First-principles data

Q: What does r²SCAN give for the 5 O atoms (those within 4 Å of the defect) at interstitial H (charge -1; as H on metal; nearest metals Ga at 1.5 Å and In at 3.3 Å) in a-InGaZnO₄ (low density, 4.75 g/cc) (remark: not checked against measurements; a learned potential made the glass; usually not the lowest form at this charge; without the cell's charged background, about 0.2 eV higher per unit of positive charge)?
A: The average O 1s XPS binding-energy shift (initial-state approximation, referenced to the same atoms without the defect) is -0.19 eV.

Q: What does PBEsol on HSE06 geometries give for the model's 2 O atoms bonded to two Al and one Si in the amorphous SiO2 on the channel's upper face in a stack of Al₂O₃/SiO₂ gate stack on Si(001) (remark: atoms' shifts narrowly missed their lab check; one small model of the interface)?
A: The average initial-state O 1s BE shift vs. the mean BE inside a-SiO₂ on the channel's top face is 1.01 eV, the lowest initial-state O 1s chemical shift referenced to the average binding energy in the interior of the amorphous SiO₂ on the upper channel surface is 0.99 eV and the maximum initial-state O 1s core-level shift relative to the mean line inside the amorphous SiO₂ on the upper face of the channel is 1.04 eV.

Task: estimate the PBEsol on HSE06 geometries result for the model's 2 O atoms bonded to two Al in the amorphous Al2O3 in a stack of amorphous Al₂O₃ on the (112̄0) surface of ZnO (remark: atoms' shifts narrowly missed their lab check; one small model of the interface; includes this model's interface dipole).
Answer: mean initial-state O 1s core-level shift (CLS), referenced to the average BE inside the ZnO -1.81 eV, lowest initial-state shift ΔE_B of the O 1s level relative to its mean in the interior of the ZnO -1.83 eV and maximum initial-state O 1s binding energy with the mean line inside the ZnO taken as zero -1.80 eV

Task: estimate the r²SCAN result for the 16 O atoms (those within 4 Å of the defect) at an O vacancy holding two H (charge 0; as two H on metals; the missing O was bonded to 2 In and 2 Zn; nearest metals Zn at 1.9 Å, In at 2.1 Å, In at 2.2 Å, Zn at 3.0 Å and Zn at 3.3 Å) in amorphous indium zinc oxide with an atomic In:Zn ratio of 1:2 (remark: not checked against measurements; a learned potential made the glass).
Answer: average O 1s XPS binding-energy shift (initial-state approximation, referenced to the same atoms without the defect) -0.03 eV

Task: estimate the r²SCAN result for the 12 O atoms (those within 4 Å of the defect) at an O vacancy (charge +2; the missing O was bonded to 2 In and 1 Ga; nearest metals In at 2.3 Å, Ga at 2.4 Å, In at 2.4 Å, In at 2.7 Å and Ga at 3.5 Å) in amorphous InGaZnO_x (In/Ga/Zn molar ratio 2/1/1) (remark: not checked against measurements; a learned potential made the glass; includes a lasting rearrangement of the glass; without the cell's charged background, about 0.2 eV higher per unit of positive charge).
Answer: average O 1s XPS binding-energy shift (initial-state approximation, referenced to the same atoms without the defect) 0.13 eV

Task: estimate the r²SCAN result for the 11 non-hydroxyl O atoms (those within 4 Å of the defect) at interstitial H (charge +1; as a hydroxyl; nearest metals Ga at 2.4 Å, Zn at 2.5 Å, Ga at 3.1 Å, In at 3.2 Å and Zn at 3.7 Å) in amorphous InGaZnO_x (In/Ga/Zn molar ratio 3/2/1) (remark: not checked against measurements; a learned potential made the glass; without the cell's charged background, about 0.2 eV higher per unit of positive charge).
Answer: average O 1s XPS binding-energy shift (initial-state approximation, referenced to the same atoms without the defect) 0.16 eV

Q: What does PBEsol on HSE06 geometries give for the model's 32 O atoms bonded to two Hf and one Si in the amorphous HfSiO4 in a stack of HfSiO₄/Si(001) (remark: atoms' shifts narrowly missed their lab check; one small model of the interface)?
A: The mean initial-state ΔBE(O 1s) relative to the a-HfSiO₄ interior average is 0.28 eV, the initial-state O 1s XPS shift (minimum, referenced to the average peak position inside the amorphous HfSiO₄ film) is -0.51 eV and the maximum initial-state O 1s core-level shift relative to the mean line inside the amorphous HfSiO₄ is 0.98 eV.

Task: estimate the PBEsol on HSE06 geometries result for the model's 2 O atoms bonded to three In and one Zn in the amorphous InGaZnO4 in a stack of amorphous SiO₂ film on amorphous InGaZnO₄ (remark: atoms' shifts narrowly missed their lab check; one small model of the interface).
Answer: mean initial-state ΔBE(O 1s) relative to the a-InGaZnO₄ interior average 0.02 eV, initial-state O 1s XPS shift (minimum, referenced to the average peak position inside the amorphous InGaZnO₄ film) -0.02 eV and maximum initial-state O 1s core-level shift relative to the mean line inside the amorphous InGaZnO₄ 0.06 eV

Task: estimate the r²SCAN result for the 11 O atoms (those within 4 Å of the defect) at an O vacancy (charge +2; the missing O was bonded to 1 In and 2 Ga; nearest metals Ga at 2.1 Å, In at 2.4 Å, Ga at 2.5 Å, Ga at 3.2 Å and Ga at 3.4 Å) in amorphous In-Ga-Zn oxide (In:Ga:Zn = 1:2:1) (remark: not checked against measurements; a learned potential made the glass; without the cell's charged background, about 0.2 eV higher per unit of positive charge).
Answer: average O 1s XPS binding-energy shift (initial-state approximation, referenced to the same atoms without the defect) 0.32 eV

Task: estimate the PBEsol on HSE06+D3(BJ) geometries result for the model's 7 O atoms bonded to two Al and one H in the amorphous Al2O3 in a stack of single-layer MoS₂ with an amorphous Al₂O₃ overlayer (remark: atoms' shifts narrowly missed their lab check; one small model of the interface).
Answer: mean initial-state ΔBE(O 1s) relative to the a-Al₂O₃ interior average 1.15 eV, initial-state O 1s XPS shift (minimum, referenced to the average peak position inside the amorphous Al₂O₃ film) 0.51 eV and maximum initial-state O 1s core-level shift relative to the mean line inside the amorphous Al₂O₃ 1.82 eV

Q: What does r²SCAN give for the 12 O atoms (those within 4 Å of the defect) at an O vacancy (charge 0; the missing O was bonded to 4 In; nearest metals In at 1.8 Å, In at 2.2 Å, In at 2.3 Å, In at 2.4 Å and Ga at 3.6 Å) in amorphous In-Ga oxide (In:Ga = 3:1) (remark: not checked against measurements; a learned potential made the glass)?
A: The average O 1s XPS binding-energy shift (initial-state approximation, referenced to the same atoms without the defect) is -0.03 eV.

Task: estimate the PBEsol on HSE06 geometries result for the model's 13 O atoms bonded to two Al and one Ga in the amorphous Al2O3 in a stack of Al₂O₃ on GaAs(001) with Ga termination (remark: atoms' shifts narrowly missed their lab check; one small model of the interface).
Answer: mean initial-state ΔBE(O 1s) relative to the a-Al₂O₃ interior average -0.09 eV, initial-state O 1s XPS shift (minimum, referenced to the average peak position inside the amorphous Al₂O₃ film) -0.69 eV and maximum initial-state O 1s core-level shift relative to the mean line inside the amorphous Al₂O₃ 0.50 eV

Q: What does r²SCAN give for the 12 non-hydroxyl O atoms (those within 4 Å of the defect) at interstitial H (charge +1; as a hydroxyl; nearest metals In at 2.6 Å, In at 2.7 Å, Zn at 2.7 Å, Zn at 2.8 Å and Zn at 3.0 Å) in amorphous InGaZnO_x (In/Ga/Zn molar ratio 2/1/2) (remark: not checked against measurements; a learned potential made the glass; without the cell's charged background, about 0.2 eV higher per unit of positive charge)?
A: The average O 1s XPS binding-energy shift (initial-state approximation, referenced to the same atoms without the defect) is 0.05 eV.

Task: estimate the r²SCAN result for the 19 O atoms (those within 4 Å of the defect) at an O vacancy holding one H (charge +1; as H on metal; the missing O was bonded to 3 In and 1 Zn; nearest metals In at 2.0 Å, In at 2.3 Å, In at 2.5 Å, Zn at 2.6 Å and Zn at 2.6 Å) in amorphous indium zinc oxide with an atomic In:Zn ratio of 1:1 (remark: not checked against measurements; a learned potential made the glass; without the cell's charged background, about 0.2 eV higher per unit of positive charge).
Answer: average O 1s XPS binding-energy shift (initial-state approximation, referenced to the same atoms without the defect) -0.04 eV

Q: What does PBEsol on r2SCAN geometries give for the model's 4 O atoms bonded to three Mo and one Si in the amorphous SiO2 in a stack of Mo(110)/a-SiO₂/Mo(110) (+1.8 O/nm²) (remark: atoms' shifts narrowly missed their lab check; one small model of the interface; the stack has a lower, rebuilt form; the shift's zero is unsure by a few tenths of an eV)?
A: The O 1s ΔBE (initial state, mean) vs. the a-SiO₂ average at 3–5.5 Å from the metal is 0.84 eV, the lowest initial-state O 1s chemical shift referenced to the mean peak position in amorphous SiO₂ between 3 and 5.5 Å from the metal is 0.76 eV and the O 1s ΔBE (initial state, max) vs. the a-SiO₂ average at 3–5.5 Å from the metal is 0.91 eV.

Task: estimate the r²SCAN result for the 98 O atoms in amorphous InGaZnO_x (In/Ga/Zn molar ratio 2/2/1) (pristine structure from quench run 1) (remark: not checked against measurements; a learned potential made the glass).
Answer: initial-state ΔBE(O 1s), avg. of the 7 atoms bonded to 2 Ga + 1 Zn vs. avg. of all O -0.02 eV, initial-state ΔBE(O 1s), avg. of the 14 atoms bonded to 2 In + 1 Ga vs. avg. of all O -0.04 eV, mean initial-state O 1s BE shift from the all-site mean for the 11 sites with 2 In, 1 Ga and 1 Zn nearest neighbours 0.09 eV, initial-state ΔBE(O 1s), avg. of the 3 atoms bonded to 2 In + 2 Zn vs. avg. of all O 0.02 eV, average initial-state O 1s binding energy shift of the 5 atoms coordinated by 3 In, relative to the average over all O atoms -0.42 eV and initial-state ΔBE(O 1s), avg. of the 8 atoms bonded to 3 In + 1 Ga vs. avg. of all O 0.13 eV

Q: What does r²SCAN give for the 12 non-hydroxyl O atoms (those within 4 Å of the defect) at interstitial H (charge +1; as a hydroxyl; nearest metals Zn at 2.6 Å, Ga at 2.7 Å, Zn at 2.8 Å, Zn at 2.8 Å and In at 2.9 Å) in amorphous In-Ga-Zn oxide (In:Ga:Zn = 5:1:6) (remark: not checked against measurements; a learned potential made the glass; without the cell's charged background, about 0.2 eV higher per unit of positive charge)?
A: The average O 1s XPS binding-energy shift (initial-state approximation, referenced to the same atoms without the defect) is 0.13 eV.

Task: estimate the r²SCAN result for the 12 O atoms (those within 4 Å of the defect) at an O vacancy (charge +2; the missing O was bonded to 1 In, 2 Ga and 1 Zn; nearest metals Ga at 1.9 Å, Ga at 2.2 Å, Zn at 2.3 Å, In at 2.7 Å and Ga at 3.0 Å) in amorphous InGaZnO_x (In/Ga/Zn molar ratio 2/3/1) (remark: not checked against measurements; a learned potential made the glass; without the cell's charged background, about 0.2 eV higher per unit of positive charge).
Answer: average O 1s XPS binding-energy shift (initial-state approximation, referenced to the same atoms without the defect) 0.46 eV

Q: What does r²SCAN give for the 12 O atoms (those within 4 Å of the defect) at an O vacancy holding one H (charge -1; as H on metal; the missing O was bonded to 1 In, 1 Ga and 2 Zn; nearest metals Zn at 2.0 Å, Ga at 2.0 Å, In at 2.1 Å, Zn at 2.3 Å and Zn at 3.4 Å) in amorphous InGaZnO_x (In/Ga/Zn molar ratio 1/1/2) (remark: not checked against measurements; a learned potential made the glass; it may ionize in a larger cell; metals trap two of the electrons, and in HSE06 such forms are almost never as stable as charge +1; without the cell's charged background, about 0.2 eV higher per unit of positive charge)?
A: The average O 1s XPS binding-energy shift (initial-state approximation, referenced to the same atoms without the defect) is -0.03 eV.

Q: What does r²SCAN give for the 12 O atoms (those within 4 Å of the defect) at an O vacancy (charge 0; the missing O was bonded to 3 Ga; nearest metals Ga at 1.5 Å, Ga at 1.7 Å, Ga at 2.7 Å, Zn at 3.1 Å and Zn at 3.2 Å) in amorphous Ga-Zn oxide (Ga:Zn = 1:1) (remark: not checked against measurements; a learned potential made the glass)?
A: The average O 1s XPS binding-energy shift (initial-state approximation, referenced to the same atoms without the defect) is -0.19 eV.

Task: estimate the r²SCAN result for the 11 O atoms (those within 4 Å of the defect) at an O vacancy (charge +2; the missing O was bonded to 1 In, 1 Ga and 1 Zn; nearest metals In at 2.3 Å, Zn at 2.5 Å, Ga at 2.7 Å, In at 3.4 Å and In at 3.5 Å) in amorphous InGaZnO_x (In/Ga/Zn molar ratio 1/1/4) (remark: not checked against measurements; a learned potential made the glass; without the cell's charged background, about 0.2 eV higher per unit of positive charge).
Answer: average O 1s XPS binding-energy shift (initial-state approximation, referenced to the same atoms without the defect) 0.20 eV

Q: What does PBEsol on HSE06 geometries give for the model's 4 O atoms bonded to two Zn, one Ga and one In in the amorphous InGaZnO4 in a stack of amorphous HfO₂ film on amorphous InGaZnO₄ (remark: atoms' shifts narrowly missed their lab check; one small model of the interface)?
A: The mean initial-state ΔBE(O 1s) relative to the a-InGaZnO₄ interior average is 0.00 eV, the initial-state O 1s XPS shift (minimum, referenced to the average peak position inside the amorphous InGaZnO₄ film) is -0.31 eV and the maximum initial-state O 1s core-level shift relative to the mean line inside the amorphous InGaZnO₄ is 0.22 eV.

Task: estimate the r²SCAN result for the 96 O atoms in amorphous InGaZnO_x (In/Ga/Zn molar ratio 1/3/2) (pristine structure from quench run 3) (remark: not checked against measurements; a learned potential made the glass).
Answer: mean initial-state O 1s BE shift from the all-site mean for the 5 sites with 2 In, 1 Ga and 1 Zn nearest neighbours 0.09 eV, initial-state ΔBE(O 1s), avg. of the 10 atoms bonded to 1 In + 2 Ga vs. avg. of all O -0.05 eV, mean initial-state O 1s BE shift from the all-site mean for the 7 sites with 1 In, 2 Ga and 1 Zn nearest neighbours 0.22 eV, mean initial-state O 1s BE shift from the all-site mean for the 11 sites with 1 In, 1 Ga and 1 Zn nearest neighbours -0.21 eV and mean initial-state O 1s BE shift from the all-site mean for the 4 sites with 1 In, 1 Ga and 2 Zn nearest neighbours 0.38 eV

Task: estimate the r²SCAN result for the 17 O atoms (those within 4 Å of the defect) at an O vacancy holding two H (charge 0; as two H on metals; the missing O was bonded to 4 Ga; nearest metals Ga at 1.8 Å, Ga at 2.1 Å, Ga at 2.2 Å, Ga at 2.3 Å and Ga at 3.2 Å) in amorphous Ga₂O₃ (a-Ga₂O₃) (remark: not checked against measurements; a learned potential made the glass).
Answer: average O 1s XPS binding-energy shift (initial-state approximation, referenced to the same atoms without the defect) 0.06 eV

Task: estimate the r²SCAN result for the 13 O atoms (those within 4 Å of the defect) at an O vacancy holding one H (charge +1; as H on metal; the missing O was bonded to 1 Ga and 3 Zn; nearest metals Zn at 1.7 Å, Zn at 1.9 Å, Zn at 2.2 Å, Ga at 2.9 Å and Zn at 2.9 Å) in amorphous InGaZnO_x (In/Ga/Zn molar ratio 1/3/6) (remark: not checked against measurements; a learned potential made the glass; without the cell's charged background, about 0.2 eV higher per unit of positive charge).
Answer: average O 1s XPS binding-energy shift (initial-state approximation, referenced to the same atoms without the defect) 0.13 eV

Task: estimate the PBEsol on r2SCAN geometries result for the model's 5 O atoms bonded to three W and one Hf in the monoclinic HfO2(010) in a stack of monoclinic HfO2(010) between W(110) electrodes with 5.6 more O per nm² (remark: atoms' shifts narrowly missed their lab check; one small model of the interface; the shift's zero is unsure by a few tenths of an eV).
Answer: mean ΔE_B(O 1s) (initial state, relative to mean E_B at 3–5.5 Å from the metal in monoclinic HfO₂(010)) 1.00 eV, minimum initial-state (IS) core-level shift ΔE_IS of O 1s, with the mean binding energy 3 to 5.5 Å away from the metal in monoclinic HfO₂(010) taken as zero 0.85 eV and O 1s initial-state CLS, maximum (ref. mean line in m-HfO₂(010), 3–5.5 Å from metal) 1.12 eV

Q: What does r²SCAN give for the 11 O atoms (those within 4 Å of the defect) at interstitial H (charge -1; as H on metal; nearest metals In at 1.8 Å, In at 2.6 Å, In at 2.7 Å, In at 3.0 Å and In at 3.1 Å) in amorphous In-Zn oxide (In:Zn = 5:1) (remark: not checked against measurements; a learned potential made the glass; usually not the lowest form at this charge; without the cell's charged background, about 0.2 eV higher per unit of positive charge)?
A: The average O 1s XPS binding-energy shift (initial-state approximation, referenced to the same atoms without the defect) is -0.13 eV.

Task: estimate the r²SCAN result for the 13 O atoms (those within 4 Å of the defect) at interstitial H (charge -1; as H on metal; nearest metals In at 1.8 Å, In at 2.5 Å, In at 2.9 Å, Zn at 3.3 Å and Zn at 3.5 Å) in amorphous In-Ga-Zn oxide (In:Ga:Zn = 4:1:1) (remark: not checked against measurements; a learned potential made the glass; usually not the lowest form at this charge; includes a lasting rearrangement of the glass; without the cell's charged background, about 0.2 eV higher per unit of positive charge).
Answer: average O 1s XPS binding-energy shift (initial-state approximation, referenced to the same atoms without the defect) -0.22 eV

Q: What does PBEsol on HSE06 geometries give for the model's 9 O atoms bonded to two In and one Zn in the amorphous In3GaZn2O8 in a stack of amorphous Al₂O₃ film on amorphous In₃GaZn₂O₈ (remark: atoms' shifts narrowly missed their lab check; one small model of the interface)?
A: The mean initial-state ΔBE(O 1s) relative to the a-In₃GaZn₂O₈ interior average is -0.45 eV, the initial-state O 1s XPS shift (minimum, referenced to the average peak position inside the amorphous In₃GaZn₂O₈ film) is -1.11 eV and the maximum initial-state O 1s core-level shift relative to the mean line inside the amorphous In₃GaZn₂O₈ is -0.09 eV.

Task: estimate the PBEsol on r2SCAN geometries result for the model's 2 O atoms bonded to one Ti and one Zr in the amorphous ZrO2 in a stack of sandwich of non-crystalline ZrO₂ between TiN(001) slabs (oxygen content raised by 5.2 atoms per nm²) (remark: atoms' shifts narrowly missed their lab check; one small model of the interface; the shift's zero is unsure by a few tenths of an eV).
Answer: O 1s ΔBE (initial state, mean) vs. the a-ZrO₂ average at 3–5.5 Å from the metal 0.08 eV, lowest initial-state O 1s chemical shift referenced to the mean peak position in amorphous ZrO₂ between 3 and 5.5 Å from the metal 0.06 eV and O 1s ΔBE (initial state, max) vs. the a-ZrO₂ average at 3–5.5 Å from the metal 0.11 eV

Task: estimate the r²SCAN result for the 13 O atoms (those within 4 Å of the defect) at an O vacancy (charge +2; the missing O was bonded to 2 In, 1 Ga and 1 Zn; nearest metals Zn at 2.0 Å, In at 2.2 Å, Ga at 2.3 Å, In at 2.6 Å and Zn at 3.1 Å) in amorphous InGaZnO_x (In/Ga/Zn molar ratio 4/2/3) (remark: not checked against measurements; a learned potential made the glass; without the cell's charged background, about 0.2 eV higher per unit of positive charge).
Answer: average O 1s XPS binding-energy shift (initial-state approximation, referenced to the same atoms without the defect) 0.05 eV

Q: What does r²SCAN give for the 13 O atoms (those within 4 Å of the defect) at an O vacancy (charge 0; the missing O was bonded to 2 In and 1 Ga; nearest metals In at 1.8 Å, In at 2.3 Å, Ga at 3.0 Å, Ga at 3.1 Å and Ga at 3.3 Å) in amorphous In-Ga oxide (In:Ga = 1:1) (remark: not checked against measurements; a learned potential made the glass)?
A: The average O 1s XPS binding-energy shift (initial-state approximation, referenced to the same atoms without the defect) is -0.05 eV.